DFT results

Within PET-OMat-S (machine-learned potential), MnPtSb [F-43m] is found to have an E_f of -0.4 eV atom⁻¹.
When Au2Al (phase not stated) is measured, the formation enthalpy is -25 kcal/mol (298 K). Within PBEsol, Au2Al [P63/mmc, No. 194] is found to have an E_f of -0.3 eV atom⁻¹.
AlGaB2As4 [P-42m, No. 111] was studied in SCAN (remark: doubtful: it includes the strain energy of another functional's geometry), where its E_f equals -0.1 eV atom⁻¹.
Within PBE, Zr3Sn3N8 [P-6] is found to have an E_f of -0.5 eV atom⁻¹.